Computed values

Compound; System; Method; Remark; Standard deviation of the whole ESR pattern from In, Ga and H hyperfine splittings [mT]; Standard deviation of the whole ESR pattern from In, Ga and H hyperfine splittings (without the nucleus that adds most) [mT]; Participation ratio of the spin (as a share of a cell of about 170 atoms)
low-density amorphous InGaZnO4 (5.24 g/cm³); "O vacancy (charge +1; the missing O was bonded to 2 In and 2 Zn; nearest metals In at 2.2 Å, Zn at 2.4 Å, In at 2.5 Å, Zn at 2.6 Å and Ga at 3.7 Å)"; LAK on r2SCAN geometries; "not checked against measurements; a learned potential made the glass; this form is never the stable one in HSE06"; 295.2; 177.4; 0.052
amorphous Ga-Zn oxide (Ga:Zn = 5:1); "O vacancy (charge +1; the missing O was bonded to 3 Ga and 1 Zn; nearest metals Ga at 1.7 Å, Ga at 2.1 Å, Ga at 2.1 Å, Zn at 2.7 Å and Ga at 3.5 Å)"; HSE06 on r2SCAN geometries; "not checked against measurements; a learned potential made the glass; this form is never the stable one in HSE06"; 64.5; 9.3; 0.040